First-principles data

* monoclinic SrMg3SnN4 (strontium magnesium tin nitride) (space group Cm): r2SCAN (remark: doubtful) hole mass (harmonic mean over directions) 1.193 m_e
* Cd2HgSSeTe (space group C2): MS2 (remark: doubtful: the gap is so narrow that the bands may be inverted) hole mass (harmonic mean over directions) 0.102 m_e
* BeHg3S4 (space group P-43m): HSE06 hole mass (harmonic mean over directions) 0.871 m_e
* monoclinic K3 Nb1 O2 S1 Se1 (space group Cm): PBEsol hole mass (harmonic mean over directions) 1.793 m_e, shear modulus (Hill average) 8.39 GPa, Young's modulus (Hill average) 21.27 GPa, highest zone-centre vibration of the computed cell 825.3 cm⁻¹, Poisson's ratio (Hill average) 0.268, longitudinal speed of sound in a polycrystal 3.168 km/s
* rhombohedral Rb2K2CdP2 (rubidium potassium cadmium phosphide) (space group R-3m): r2SCAN hole mass (harmonic mean over directions) 2.031 m_e
* tetragonal Cd2 Ge1 P4 Sn1 (space group I-4): r2SCAN hole mass (harmonic mean over directions) 0.186 m_e
* monoclinic Cs4CuAgAs2 (cesium copper silver arsenide) (space group C2/m): SCAN hole mass (harmonic mean over directions) 1.219 m_e
* monoclinic Ac1 La1 Se3 Te1 Tl2 (space group Pm): r2SCAN hole mass (harmonic mean over directions) 0.365 m_e, shear modulus (Hill average) 17.91 GPa, Young's modulus (Hill average) 45.58 GPa, energy of mixing from AcLaTl2Se4 and AcLaTl2Te4 in the P2/m structure 3.135 meV/atom, Poisson's ratio (Hill average) 0.272, longitudinal speed of sound in a polycrystal 2.911 km/s
* monoclinic Ba2 Br2 C1 N2 (space group C2/m): HSEsol (remark: doubtful) hole mass (harmonic mean over directions) 2.124 m_e
* monoclinic Ba7 O1 Sb4 (space group C2/m): PBEsol hole mass (harmonic mean over directions) 1.448 m_e, shear modulus (Hill average) 11.54 GPa, Young's modulus (Hill average) 29.92 GPa, Poisson's ratio (Hill average) 0.296, longitudinal speed of sound in a polycrystal 2.833 km/s
* orthorhombic Al4 As1 Cu2 P1 Se4 (space group C222): vdW-DF-C09 hole mass (harmonic mean over directions) 0.400 m_e, energy of mixing from CuAl2AsSe2 and CuAl2PSe2 in the I-4m2 structure 0.319 meV/atom
* PuBr3-type neodymium bromide, ultrathin sheet, 1 layer: r2SCAN+D3(BJ) hole mass (harmonic mean over directions) 0.535 m_e, largest spin moment on one atom 3.041 μB
* La4Cs4SeS3Te4 (space group R3m): r2SCAN+D4 hole mass (harmonic mean over directions) 0.654 m_e, energy of mixing from LaCsSeTe and LaCsSTe in the R3m structure 1.181 meV/atom
* rhombohedral Mg2 Se1 Te1 (space group R-3m): SCAN hole mass (harmonic mean over directions) 0.339 m_e
* InAl4As2Sb3 (space group Cm): LDA (remark: doubtful) hole mass (harmonic mean over directions) 0.150 m_e
* cubic SnZn3S4 (tin zinc sulfide) (space group P-43m): N12 hole mass (harmonic mean over directions) 0.876 m_e
* rhombohedral KLiTlSb (potassium lithium thallium antimonide) (space group R3m): LDA (remark: doubtful: the gap is so narrow that the bands may be inverted) hole mass (harmonic mean over directions) 0.412 m_e
* Be2SnGeP4 (space group I-4): PBEsol hole mass (harmonic mean over directions) 0.238 m_e, shear modulus (Hill average) 56.68 GPa, Young's modulus (Hill average) 138.7 GPa, elastic constant C11 138.6 GPa, elastic constant C12 56.71 GPa, elastic constant C13 55.48 GPa
* monoclinic LiCrBr4 (lithium chromium bromide) (space group P2/m): vdW-DF-C09 hole mass (harmonic mean over directions) 1.307 m_e, shear modulus (Hill average) 15.88 GPa, Young's modulus (Hill average) 39.22 GPa, largest spin moment on one atom 3.072 μB, Poisson's ratio (Hill average) 0.234
* rhombohedral zinc telluride (space group R-3m), ultrathin sheet, 2 layers: LDA hole mass (harmonic mean over directions) 0.218 m_e
* InGa5NP4As (space group R3): r2SCAN hole mass (harmonic mean over directions) 0.241 m_e, energy of mixing from In6NP4As and Ga6NP4As in the R3 structure 2.598 meV/atom
* hexagonal titanium orthosilicate (space group P6_3mc): r2SCAN+rVV10 (remark: doubtful) hole mass (harmonic mean over directions) 1.867 m_e
* cubic Mg-Nb-Ru-Al compound MgNbRuAl (space group F-43m): r2SCAN+rVV10 (remark: doubtful) hole mass (harmonic mean over directions) 0.583 m_e
* RhSbSe4 (space group C2/m): r2SCAN+D3(BJ) hole mass (harmonic mean over directions) 0.324 m_e
* Y2CdMgAs2O2 (space group P-4m2): PBEsol hole mass (harmonic mean over directions) 0.398 m_e
* triclinic Ba2 Ca1 Pb1 S1 Se3 (space group P1): PBEsol hole mass (harmonic mean over directions) 0.558 m_e
* LaCuO3 (space group Ama2): r2SCAN+rVV10 hole mass (harmonic mean over directions) 4.918 m_e
* tetragonal K2LiScCl6 (potassium lithium scandium chloride) (space group I4/m): r2SCAN (remark: doubtful) hole mass (harmonic mean over directions) 1.915 m_e
* trigonal Cd1 Cl6 Sb1 Tl1 (space group P312): SCAN hole mass (harmonic mean over directions) 1.790 m_e
* monoclinic Ge7 Se8 Sn1 (space group Cm): TASK (remark: doubtful) hole mass (harmonic mean over directions) 0.510 m_e
* SrY2F8 (space group C2): PBEsol (remark: doubtful) hole mass (harmonic mean over directions) 2.674 m_e
* GaAl4P4Sb (space group C2): r2SCAN+D3(BJ) hole mass (harmonic mean over directions) 0.382 m_e